Sc-Zr-Rh compound Sc5ZrRh4 [P4/mmm] by r²SCAN → DOS within ~0.4 eV of EF 0.633 states/eV per atom
CaIrO3 [Cmcm] by r²SCAN → DOS within ~0.4 eV of EF 0.521 states/eV per atom
ScCoP [Pnma], neutral Sc vacancy, 24-atom cell by LDA → DOS within ~0.4 eV of EF 0.731 states/eV per atom
ScPd5Sb (scandium palladium antimonide) [P4/mmm] by PBEsol → DOS within ~0.4 eV of EF 0.231 states/eV per atom
Ge2Si5C5Sn2 [R3m] by BEEF-vdW → DOS within ~0.4 eV of EF 0.132 states/eV per atom
Ni3P [P1], S substituting for P, 1 in 8 by r²SCAN (remark: doubtful: the average over energy may be far from the value at the Fermi level itself, and can even change the other way) → DOS within ~0.4 eV of EF 0.620 states/eV per atom
Ir3S8 (iridium sulfide) [R-3], Se incorporated on the S sublattice (Se_S) (4-fold site), 1 out of 24 by PBEsol → DOS within ~0.4 eV of EF 0.293 states/eV per atom
Mg2YGa4 [C2/c] by PBEsol → DOS within ~0.4 eV of EF 0.418 states/eV per atom
Ba2TaRuO6 (barium tantalum ruthenium oxide) [P4/mmm], P incorporated on the O sublattice (P_O) (next to 2 Ta), 1 out of 24 by optB86b-vdW → DOS within ~0.4 eV of EF 0.343 states/eV per atom, spin polarization near the Fermi level -21.48 %, net spin magnetisation per cell 3.907 Bohr magnetons, largest local spin magnetic moment μ_spin 0.702 Bohr magnetons
Nb5Mo5Si6 [P1] by BEEF-vdW → DOS within ~0.4 eV of EF 0.593 states/eV per atom
Mn-Re-Au-Ga compound MnReAu2Ga4 [C2/m] by PBEsol → DOS within ~0.4 eV of EF 0.447 states/eV per atom, spin polarization near the Fermi level -13.79 %, largest local spin magnetic moment μ_spin 3.073 Bohr magnetons, mixing enthalpy with respect to Pmma MnAuGa2 and Pmma ReAuGa2 -19.70 meV per atom
ScFe2CP [Cmcm], neutral Fe vacancy, 30-atom cell by PBEsol → DOS within ~0.4 eV of EF 0.585 states/eV per atom
Y8GeAs4S3 [R-3m], Al incorporated on the As sublattice (Al_As) (site 2 of 2), 1 out of 8 by HSE06 → DOS within ~0.4 eV of EF 0.218 states/eV per atom
Fe5Al3B2 (iron aluminum boride) [P4/mbm], neutral vacancy on the Fe sublattice (V_Fe) (4-fold site), 40 atoms/cell by PBEsol → DOS within ~0.4 eV of EF 0.897 states/eV per atom, spin polarization near the Fermi level -50.19 %, net spin magnetisation per cell 13.32 Bohr magnetons, largest local spin magnetic moment μ_spin 1.020 Bohr magnetons
cubic SrNiO3 by r²SCAN (remark: doubtful) → DOS within ~0.4 eV of EF 0.718 states/eV per atom, largest local spin magnetic moment μ_spin 0.735 Bohr magnetons, spin polarization near the Fermi level -28.96 %
CdI2-type HfTe2 by N12 (remark: doubtful) → DOS within ~0.4 eV of EF 0.272 states/eV per atom
Hf8C5N3 [R-3m], neutral Hf vacancy (next to 3 C and 3 N), 32-atom cell by HISS → DOS within ~0.4 eV of EF 0.081 states/eV per atom
Hf4IrPd [P4/mcc] by PBEsol → DOS within ~0.4 eV of EF 1.112 states/eV per atom
gamma2-Mn5Al8, Na incorporated on the Mn sublattice (Na_Mn) (next to 3 Al and 9 Mn), 1 out of 10 by r²SCAN → DOS within ~0.4 eV of EF 0.499 states/eV per atom, spin polarization near the Fermi level -32.21 %, largest local spin magnetic moment μ_spin 3.294 Bohr magnetons
BaFeCoP2 (barium iron cobalt phosphide) [I-4m2], neutral vacancy on the Co sublattice (V_Co), 25 atoms/cell by HSE06 → DOS within ~0.4 eV of EF 0.258 states/eV per atom
Fe-Co compound FeCo3 [P4/nmm], neutral vacancy on the Co sublattice (V_Co) (next to 9 Co and 5 Fe), 32 atoms/cell by PBEsol → DOS within ~0.4 eV of EF 1.047 states/eV per atom, spin polarization near the Fermi level -64.19 %, net spin magnetisation per cell 60.42 Bohr magnetons, largest local spin magnetic moment μ_spin 2.711 Bohr magnetons
SnGe3 (tin germanide) [R-3m] by optB88-vdW → DOS within ~0.4 eV of EF 0.083 states/eV per atom
beta-CoAl, Ge incorporated on the Al sublattice (Ge_Al), 1 out of 16 by r²SCAN → DOS within ~0.4 eV of EF 0.529 states/eV per atom
BaGa3Si (barium gallium silicide) [I4mm] by r2SCAN+SOC → DOS within ~0.4 eV of EF 0.230 states/eV per atom
Cr-Pt-Au compound CrPt6Au [P4/mmm] by r2SCAN+rVV10 → DOS within ~0.4 eV of EF 1.047 states/eV per atom, spin polarization near the Fermi level 26.47 %, largest local spin magnetic moment μ_spin 2.929 Bohr magnetons
CoAl6Si2 [P-62m], Ge substituting for Si, 8.33% Ge by PBEsol → DOS within ~0.4 eV of EF 0.265 states/eV per atom
Y4As3Te [P6_3/mmc], Cl incorporated on the Te sublattice (Cl_Te), 1 out of 6 by r2SCAN+SOC → DOS within ~0.4 eV of EF 0.283 states/eV per atom
Y-Sc-Hf compound YSc4Hf [Amm2] by HSE06 → DOS within ~0.4 eV of EF 1.145 states/eV per atom
Au-Cu compound Au4Cu [C2/m] by HSE06 → DOS within ~0.4 eV of EF 0.231 states/eV per atom
Bi2Te3-type In2Te3 [R-3m], Ta incorporated on the In sublattice (Ta_In), Ta doping level: 7.14% by HSE06 → DOS within ~0.4 eV of EF 0.158 states/eV per atom
Mg-Sc-Ni compound MgSc2Ni [P4/mmm], neutral vacancy on the Sc sublattice (V_Sc), 32 atoms/cell by HISS → DOS within ~0.4 eV of EF 0.484 states/eV per atom
MgScZn3 [P21/m], neutral Mg-on-Zn antisite (3-fold site), 40-atom cell by PBEsol → DOS within ~0.4 eV of EF 0.523 states/eV per atom